| compound | symmetry | theory | result |
|---|---|---|---|
| orthorhombic ordered Cu2ZnAl1.75Ga0.25 | Fmm2, No. 42 | r2SCAN | average bond length from Ga to its 10 closest atoms 2.704 Å |
| monoclinic Hf4Ta4GaSi3 | P2, No. 3 | r2SCAN | average bond length from Ga to its 10 closest atoms 2.706 Å; average bond length from Si to its 10 closest atoms 2.683 Å |
| monoclinic La3Au3Al5Ga | Cm, No. 8 | r2SCAN | average bond length from Ga to its 10 closest atoms 2.977 Å; average bond length from Al to its 10 closest atoms 2.964 Å |